{"formula": "Sn₅Si₃", "sg": "P-43m", "xc": "DFT-PBEsol", "calculated E_gap [eV]": 0.00}
{"formula": "Ga₂Si₂O₇", "sg": "C2/m", "case": "lattice parameters set to Al₂Si₂O₇ values", "xc": "optB88-vdW", "calculated E_gap [eV]": 3.93}
{"formula": "La2NiSi", "sg": "R3m", "xc": "SCAN+rVV10", "calculated E_gap [eV]": 0.00}
{"formula": "Sr₂CN₂ClBr", "sg": "Cm", "xc": "DFT-r2SCAN", "calculated E_gap [eV]": 4.68}